Simulation summary

Within PBEsol, gold dioxide (No. 136) (remark: doubtful: it includes the strain energy of another functional's geometry) is found to have a ΔE (vs. Cmcm phase) of -118.7 meV atom⁻¹. Within LDA, tin(II) telluride (No. 216) (remark: doubtful: it includes the strain energy of another functional's geometry) is found to have a ΔE (vs. Cmcm phase) of 343.5 meV atom⁻¹. Within LDA, full-Heusler Co2FeAl (remark: doubtful: it includes the strain energy of another functional's geometry) is found to have a ΔE (vs. Cmcm phase) of -27.30 meV atom⁻¹. α-quartz silicon dioxide (No. 154) was studied in Tersoff (force field), where its ΔE (vs. Cmcm phase) equals -80.14 meV atom⁻¹.